First-principles data

Ba2VO4 [I4/mmm]; r2SCAN meta-GGA; a: 4.033 Å; lattice parameter c: 13.05 Å; ρ: 6.095 g/cm^3; ⟨d_NN⟩: 2.160 Å; shortest V–X distance (X in the first shell): 1.880 Å; maximum distance from V to its first-shell neighbors: 2.017 Å
Ga4AlN4As [I-4m2], at a pressure of 5 GPa; r2SCAN meta-GGA; a: 3.307 Å; lattice parameter c: 23.07 Å; ρ: 5.751 g/cm^3; ⟨d_NN⟩: 1.984 Å; shortest Ga–X distance (X in the first shell): 1.964 Å; maximum distance from Ga to its first-shell neighbors: 1.968 Å
LuRu2GeSi [Fmm2]; r2SCAN meta-GGA; a: 5.903 Å; b lattice parameter: 5.904 Å; lattice parameter c: 9.551 Å; ρ: 9.535 g/cm^3; ⟨d_NN⟩: 2.515 Å; mean bond length at the Lu site for 18-fold coordination: 3.225 Å
Ga4Te3Se3 [P1], at a pressure of 8 GPa; r2SCAN meta-GGA; a: 6.596 Å; b lattice parameter: 6.684 Å; ρ: 6.138 g/cm^3; ⟨d_NN⟩: 2.402 Å; shortest Ga–X distance (X in the first shell): 2.309 Å; maximum distance from Ga to its first-shell neighbors: 2.600 Å